According to r²SCAN, Co solute in Ta2N (ditantalum nitride) (P-31m) (rich limits set by the pure elements or spontaneous vacancies, ignoring other compounds) (remark: this method missed its lab check; this route is in doubt) has an activation energy for Ta-vacancy-mediated diffusion at equilibrium under Ta-rich conditions, referenced to the most stable site of 5.43 eV and an equilibrium activation energy for diffusion by the Ta vacancy mechanism, relative to its most stable site (N-rich limit) of 3.89 eV.